crystal  symmetry  theory  result
hexagonal Ca2CoGa3  P63/mmc  r²SCAN  quadrupole coupling size (Co) 7.27 MHz; highest NQR line (Co) 1.45 MHz; field gradient Vzz (Ga) -8.65 ×10²¹ V/m²; field gradient's asymmetry (Ga) 0.12; quadrupole coupling size (Ga) 35.8 MHz; highest NQR line (Ga) 17.9 MHz
tetragonal LaCu4Al2  I4/mmm  r²SCAN  quadrupole coupling size (Cu) 5.86 MHz; highest NQR line (Cu) 3.02 MHz; field gradient Vzz (Al) 0.12 ×10²¹ V/m²; field gradient's asymmetry (Al) 0.00; quadrupole coupling size (Al) 0.435 MHz; highest NQR line (Al) 0.130 MHz
tetragonal SrCu2GaS4  I-42m  r²SCAN  quadrupole coupling size (Cu) 8.83 MHz; highest NQR line (Cu) 4.41 MHz; field gradient Vzz (Ga) -0.62 ×10²¹ V/m²; field gradient's asymmetry (Ga) 0.00; quadrupole coupling size (Ga) 2.56 MHz; highest NQR line (Ga) 1.28 MHz
orthorhombic ZrMnP  Pnma  r²SCAN  quadrupole coupling size (Mn) 10.2 MHz; highest NQR line (Mn) 2.70 MHz; field gradient Vzz (P) 2.14 ×10²¹ V/m²; field gradient's asymmetry (P) 0.46
Tl3CrSb2Te6  C2/m  r2SCAN+rVV10  quadrupole coupling size (Sb) 9.03 MHz; highest NQR line (Sb) 2.62 MHz
monoclinic CuMn(SeO4)2  C2/m  r2SCAN+U  quadrupole coupling size (Mn) 40.7 MHz; highest NQR line (Mn) 11.1 MHz; field gradient Vzz (Se) -5.96 ×10²¹ V/m²; field gradient's asymmetry (Se) 0.31
orthorhombic TeSeBr  Cmcm  r2SCAN+rVV10  quadrupole coupling size (Br) 210 MHz; highest NQR line (Br) 108 MHz
orthorhombic ZrNiAl2  Cmcm  r²SCAN  quadrupole coupling size (Ni) 15.8 MHz; highest NQR line (Ni) 8.02 MHz; field gradient Vzz (Al) 1.51 ×10²¹ V/m²; field gradient's asymmetry (Al) 0.02; quadrupole coupling size (Al) 5.37 MHz; highest NQR line (Al) 1.61 MHz
orthorhombic BaMgAg2  Pmmn  r²SCAN  quadrupole coupling size (Mg) 8.47 MHz; highest NQR line (Mg) 2.48 MHz; field gradient Vzz (Ag) 9.25 ×10²¹ V/m²; field gradient's asymmetry (Ag) 0.16
monoclinic CsRb3K2I6  C2/m  r2SCAN+rVV10  quadrupole coupling size (K) 0.207 MHz; highest NQR line (K) 0.106 MHz
KAlH4P4O14  P-1  r2SCAN+rVV10  quadrupole coupling size (Al) 2.05 MHz; highest NQR line (Al) 0.599 MHz
orthorhombic CaNb2N4  Cmcm  r²SCAN  quadrupole coupling size (Nb) 26.4 MHz; highest NQR line (Nb) 4.38 MHz
hexagonal ordered Sr0.5Ca0.5S  P63/mmc  r2SCAN+rVV10  quadrupole coupling size (Ca) 0.237 MHz; highest NQR line (Ca) 0.051 MHz; field gradient Vzz (S) -0.66 ×10²¹ V/m²; field gradient's asymmetry (S) 0.00; quadrupole coupling size (S) 1.11 MHz; highest NQR line (S) 0.556 MHz
orthorhombic Zr2Ni2In  Cmmm  r²SCAN  quadrupole coupling size (Ni) 24.3 MHz; highest NQR line (Ni) 12.1 MHz; field gradient Vzz (In) -16.3 ×10²¹ V/m²; field gradient's asymmetry (In) 0.20; quadrupole coupling size (In) 303 MHz; highest NQR line (In) 50.4 MHz
hexagonal Mg3PtIn3  P63/mmc  r²SCAN  quadrupole coupling size (In) 61.9 MHz; highest NQR line (In) 10.3 MHz
trigonal Cs3Sr(BO3)2  P-3m1  r²SCAN  quadrupole coupling size (B) 2.59 MHz; highest NQR line (B) 1.30 MHz; field gradient Vzz (O) 2.74 ×10²¹ V/m²; field gradient's asymmetry (O) 0.17; quadrupole coupling size (O) 1.69 MHz; highest NQR line (O) 0.505 MHz
monoclinic Rb2ZrBr4F2  C2/m  r2SCAN+rVV10  quadrupole coupling size (Zr) 78.8 MHz; highest NQR line (Zr) 23.7 MHz; field gradient Vzz (F) 1.07 ×10²¹ V/m²; field gradient's asymmetry (F) 0.71
orthorhombic ScRuSi  Pnma  r²SCAN  quadrupole coupling size (Ru) 45.0 MHz; highest NQR line (Ru) 13.2 MHz; field gradient Vzz (Si) 2.48 ×10²¹ V/m²; field gradient's asymmetry (Si) 0.04
monoclinic BaCaSiO4  P21/m  r²SCAN  quadrupole coupling size (Ca) 1.91 MHz; highest NQR line (Ca) 0.373 MHz; field gradient Vzz (Si) 0.92 ×10²¹ V/m²; field gradient's asymmetry (Si) 0.74
CoMnBr4  C2/m  r2SCAN+U+rVV10  quadrupole coupling size (Mn) 4.22 MHz; highest NQR line (Mn) 1.18 MHz
monoclinic K2VP2S7  C2/m  r2SCAN+rVV10  quadrupole coupling size (V) 6.57 MHz; highest NQR line (V) 1.28 MHz
monoclinic CuCrP2S6  P21/c  r2SCAN+rVV10  quadrupole coupling size (Cr) 3.68 MHz; highest NQR line (Cr) 2.09 MHz
rhombohedral Cu2CoSn3S8  R-3m  r²SCAN  quadrupole coupling size (Co) 6.81 MHz; highest NQR line (Co) 1.46 MHz; field gradient Vzz (Sn) -3.78 ×10²¹ V/m²; field gradient's asymmetry (Sn) 1
tetragonal SmMnSbO  P4/nmm  r²SCAN  quadrupole coupling size (Sb) 45.8 MHz; highest NQR line (Sb) 13.7 MHz; field gradient Vzz (O) -0.038 ×10²¹ V/m²; field gradient's asymmetry (O) 0.00; quadrupole coupling size (O) 0.024 MHz; highest NQR line (O) 0.007 MHz